- In3Au3PdSn2 (space group P3m1), As substituting for Sn (10-fold site), 1 in 8: r2SCAN unit-cell parameter a 4.528 Å, c-axis length 11.78 Å, average bond length at the dopant site (10 nearest neighbors) 3.113 Å, ΔV/V (per-atom volumes) -0.588 %
- Ca6SnGeO2 (space group Pmma): HSE06 unit-cell parameter a 6.761 Å, lattice parameter b 4.779 Å, c-axis length 13.51 Å, mass per unit volume 3.530 g/cm3, average distance from each atom to its closest neighbor 2.576 Å, mean bond length at the Ge site for 12-fold coordination 3.358 Å
- Mg₂Y₃Au₂AgIn (space group Cm): r2SCAN unit-cell parameter a 7.688 Å, lattice parameter b 13.18 Å, c-axis length 4.056 Å
- La₂GeI₂ (space group R3̄m), tellurium at the iodine position, 25% Te substitution: rev-vdW-DF2 unit-cell parameter a 4.424 Å, c-axis length 32.42 Å, average bond length at the dopant site (3 nearest neighbors) 3.134 Å, ΔV/V (per-atom volumes) -1.193 %
- SnHg3S4 (space group I-42m), Cu substituting for Sn, 1 in 4: r2SCAN unit-cell parameter a 5.952 Å, c-axis length 11.95 Å, average bond length at the dopant site (4 nearest neighbors) 2.305 Å, ΔV/V (per-atom volumes) -4.801 %
- SnGe₂N₄ (space group I4̄2d): HSE06 unit-cell parameter a 6.997 Å, c-axis length 7.069 Å
- Ti₃VAl₂C₂ (space group P3̄m1), phosphorus at the carbon position (site 3 of 3), 25% P substitution: r2SCAN unit-cell parameter a 3.059 Å, c-axis length 27.54 Å, average bond length at the dopant site (6 nearest neighbors) 2.349 Å, ΔV/V (per-atom volumes) 4.965 %
- 6R-TaSe₂, phosphorus at the selenium position (site 4 of 4), 25% P substitution: r2SCAN+D3(BJ) unit-cell parameter a 3.451 Å, c-axis length 36.80 Å, average bond length at the dopant site (3 nearest neighbors) 2.447 Å, ΔV/V (per-atom volumes) -3.648 %
- Mg₂SiO₄ (space group P3̄m1), tin at the silicon position, sublattice concentration 1/6: r2SCAN unit-cell parameter a 5.958 Å, c-axis length 4.861 Å, average bond length at the dopant site (4 nearest neighbors) 1.955 Å, ΔV/V (per-atom volumes) 2.396 %
- Co₂B₂O₅ (space group P1̄), aluminum at the cobalt position (site 2 of 2), sublattice concentration 1/8: HSE06 unit-cell parameter a 3.190 Å, lattice parameter b 6.109 Å, c-axis length 9.154 Å, average bond length at the dopant site (6 nearest neighbors) 1.921 Å, ΔV/V (per-atom volumes) -1.540 %
- TiIrZn₂ (space group F4̄3m), niobium at the titanium position, sublattice concentration 1/8: r2SCAN unit-cell parameter a 6.122 Å, average bond length at the dopant site (8 nearest neighbors) 2.683 Å, ΔV/V (per-atom volumes) 0.544 %
- V3RuNi3Si5 (space group R3m): r2SCAN unit-cell parameter a 3.823 Å, c-axis length 39.61 Å